Calculations on La4ZnGaO (Cmcm) with r²SCAN yield a density of states at the Fermi level of 0.73 per eV per atom.
With r²SCAN, we obtain for SrLa$_{2}$Co (No. 160) a density of states at the Fermi level of 0.73 per eV per atom.